Calculated properties

Crystal; Symmetry; Case; Theory; Remark; Result
trigonal ordered GeS0.5Se0.5; P3m1, trigonal; As atom occupying a Se lattice site, 1-in-9 replacement; HSE06; -; electronic density of states near the Fermi level (within about 0.4 eV) 0.070 states/eV per atom
D022 TaPd3; I4/mmm, tetragonal; -; r2SCAN+D3(BJ); -; electronic density of states near the Fermi level (within about 0.4 eV) 0.360 states/eV per atom
Mg9Si5; P63/m; Ge substituting for Si (site 2 of 3), 1 in 10; r2SCAN; -; electronic density of states near the Fermi level (within about 0.4 eV) 0.066 states/eV per atom
YPt4GaAl2; R-3m; neutral Y vacancy, 32-atom cell, from the pure elements; HSE06; doubtful: it includes the strain energy of another functional's geometry; energy of formation 5.8 eV
orthorhombic platinum palladium silicide (PtPdSi); Pnma, orthorhombic; neutral missing Si atom, 24-atom simulation cell; PBEsol; -; electronic density of states near the Fermi level (within about 0.4 eV) 0.339 states/eV per atom
rhombohedral Rb2KCu3AsP; R3m, rhombohedral; -; PBEsol; -; static relative permittivity 13
tetragonal Ir5Rh4 intermetallic; I4/mmm, tetragonal; (001)-oriented surface, 5.7 Å thick film; HSE06; doubtful; electronic density of states near the Fermi level (within about 0.2 eV) 0.872 states/eV per atom
Sc3RhAl3Sn2; P-62m; (10-10) surface, 18.0 Å film; r2SCAN; -; surface energy per unit area 1.1 J/m^2
rhombohedral SrGeF6; R-3m, rhombohedral; -; LDA; -; average electron effective mass 0.55 m0
monoclinic magnesium gold indium germanide (Mg3Au2In2Ge2); Cm, monoclinic; -; MS1; -; electronic density of states near the Fermi level (within about 0.4 eV) 0.307 states/eV per atom
NaCl-type InSe; -; -; rev-vdW-DF2; -; electronic density of states near the Fermi level (within about 0.4 eV) 0.445 states/eV per atom
Cu5P2; Ibam; (010) surface, 11.1 Å film; r2SCAN+D3(BJ)-ATM; -; work function Φ 4.5 eV
trigonal CoAuIn intermetallic; P3m1, trigonal; (11-20)-oriented surface, 6.7 Å thick film; HSE06; -; magnetic moment 0.6 μB per atom
SrIn2I4; C2/m; (110) surface, 13.3 Å film; HSE06; -; IP 5.8 eV
monoclinic lead manganese bromide (PbMn2Br6); C2/m, monoclinic; -; rVV10; -; E_f -1.0 eV per atom
tetragonal Zr5Co2Ga intermetallic; I4/mcm, tetragonal; Zn atom occupying a Ga lattice site, 1-in-4 replacement; r2SCAN+rVV10; -; substitutional energy 1.0 eV